Computed values

Formula	System	Theory	Remark	Result
H-containing amorphous SiOCN (11 at.% H, simulated as Si40O40N18C10H14)	reaction Si-N + CH3OH → Si-OCH3 + H-N of one molecule with one Si-N bond, one scissile bond (1.75 Å) chosen for a low-lying product state, attacked Si centre bound to 2 O and 2 N, leaving-group N bound to 3 Si at 125° and 126° to the scissile bond	rev-vdW-DF2 on r2SCAN+rVV10 geometries	not checked against measurements; the glass is a bond-switching model	pre-reaction complex (PRC) formation energy from the free gas molecule and the empty glass host -0.77 eV
a-CaMgSi2O6	reaction Mg-O + HF → Mg-F + H-O of one molecule with one Mg-O bond, at one 1.91 Å bond picked for a low product, with the attacked Mg bonded to 5 O, and the leaving O to 1 Si, 1 Mg and 1 Ca at angles of 98° and 123° to the bond	PBE0-D3(BJ) on r2SCAN+rVV10 geometries	a learned potential made the glass	theoretical zone-centre energy gap of the cell prior to the molecule's arrival 6.69 eV
Hf(NMe2)4 adsorbed on TiN(111), with a full layer of F in the places of the next N	undissociated, 1.08 molecules/nm²	r2SCAN+rVV10	an idealized termination	Q_Bader(adsorbate), net 0.08 e; change in work function on adsorption (ΔΦ) -0.13 eV
RuCl(CO)2* fragmentation step giving RuCl(CO)* + CO* on a RuAl(110) slab with an Al/Ru mixed termination	-	harmonic transition-state theory on optB88-vdW//rev-vdW-DF2	the same calculation in rev-vdW-DF2 missed its lab check on barriers	log10 k_fwd (s⁻¹) at 200 °C 11.2; log10 k_fwd (s⁻¹) at 300 °C 11.5; log10 k_fwd (s⁻¹) at 400 °C 11.6; log10 of the site-normalized backward rate constant in s⁻¹ at unit coverages, 300 °C 9.3
interstitial oxygen near the 4H-SiC(11-20)/SiO2 interface	host a-SiO2, depth from interface 1: 0.6 Å, bonded neighbors: 2 Si at q = +2, 2 Si at q = -2	HSE06	one site in one model; the defect moves or rebonds away from this site; this method missed its lab check; includes rebonding	total mass-weighted displacement, +2/0 8.4 amu^½ Å
non-crystalline In–Ga–Zn oxide with [In]:[Ga]:[Zn] = 1:2:1	O atom (bonded to 2 In and 1 Ga; 3.50 Å from the defect) at interstitial H (charge +1; as a hydroxyl; nearest metals Ga at 2.5 Å, Ga at 2.5 Å, Zn at 2.9 Å, In at 3.0 Å and In at 4.0 Å)	LAK on r2SCAN geometries	such values missed their lab check; a learned potential made the glass; includes a lasting rearrangement of the glass	¹⁷O quadrupolar coupling constant C_Q 5.26 MHz
interstitial H near the interface of GeO2 on Ge(110)	1.8 Å into the amorphous GeO2 from interface 2, bonded to 1 O at charge +1, bonded to 1 O at charge -1	HSE06	one site in one model; one charge is only metastable; the H stays a proton, with its electrons on the stack's own atoms; its depth differs with its charge; this method missed its lab check	ε(+1/0) − E_VBM, Ge 0.98 eV; distance of the (+1/0) trap level below EC of Ge -0.31 eV; (+1/0) charge transition level above the VBM of amorphous GeO2 4.35 eV; EC − Et (+1/0, a-GeO2) 0.83 eV; ε(+1/-1) − E_VBM, Ge 0.77 eV; distance of the (+1/-1) trap level below EC of Ge -0.10 eV
vacant Si site near the interface between a SiO2 overlayer and Si0.75Ge0.25(001) constrained to the in-plane lattice of Si	5.0 Å into Si0.75Ge0.25 from interface no. 1, site having 1 Ge and 3 Si atoms as bonding partners	HSE06	one site in one model; not converged with the cell's size; this method missed its lab check	Et − Ev (-1/-2), Si0.75Ge0.25 0.73 eV; (-1/-2) charge transition level below the CBM of Si0.75Ge0.25 0.18 eV; (-1/-2) charge transition level above the VBM of amorphous SiO2 4.46 eV; EC − Et (-1/-2, a-SiO2) 3.01 eV